Computed values

compound	symmetry	case	functional	remark	result
diamond cubic silicon	Fd$\bar{3}$m	manganese–gold defect pair (Mn$_{i}$–Au$_{Si}$), global-minimum configuration found for each charge state	DFT-HSE06	-	change in formation energy at a hydrostatic volume change of -1.5% (charge 0) 115 meV; change in formation energy at a hydrostatic volume change of +1.5% (charge 0) -113 meV; change in formation energy at -2% biaxial strain in the (001) plane in the most favourable orientation (charge 0) 98 meV; change in formation energy at +2% biaxial strain in the (001) plane in the most favourable orientation (charge 0) -309 meV; change in formation energy at -1% strain under uniaxial stress along [110] in the most favourable orientation (charge 0) -23 meV; change in formation energy at +1% strain under uniaxial stress along [110] in the most favourable orientation (charge 0) -75 meV
alpha-Al2O3	R-3c	C on O's site next to Cl on O's site, in its lowest form at each charge	DFT-HSE06	not checked against measurements	change in formation energy at a hydrostatic volume change of -1.5% (charge +1, Fermi level at the valence band top) 391 meV; change in formation energy at a hydrostatic volume change of +1.5% (charge +1, Fermi level at the valence band top) -386 meV; change in formation energy at -2% biaxial strain in the (001) plane (charge +1, Fermi level at the valence band top) 972 meV; change in formation energy at +2% biaxial strain in the (001) plane (charge +1, Fermi level at the valence band top) -742 meV; change in formation energy at -1% strain under uniaxial stress along [100] in the most favourable orientation (charge +1, Fermi level at the valence band top) 144 meV; change in formation energy at +1% strain under uniaxial stress along [100] in the most favourable orientation (charge +1, Fermi level at the valence band top) -149 meV
hafnium oxide (HfO$_{2}$)	Pca2$_{1}$	titanium–aluminum defect pair (Ti$_{Hf}$–Al$_{Hf}$), global-minimum configuration found for each charge state	DFT-HSE06	the pair may not be bound; the supercell may bias an open shell's anisotropy; not checked against measurements	change in formation energy at a hydrostatic volume change of -1.5% (charge -3, Fermi level at the valence band top) 66 meV; change in formation energy at a hydrostatic volume change of +1.5% (charge -3, Fermi level at the valence band top) -73 meV; change in formation energy at -2% biaxial strain in the (001) plane (charge -3, Fermi level at the valence band top) -12 meV; change in formation energy at +2% biaxial strain in the (001) plane (charge -3, Fermi level at the valence band top) -189 meV; change in formation energy at -1% strain under uniaxial stress along [100] (charge -3, Fermi level at the valence band top) -8 meV; change in formation energy at +1% strain under uniaxial stress along [100] (charge -3, Fermi level at the valence band top) -11 meV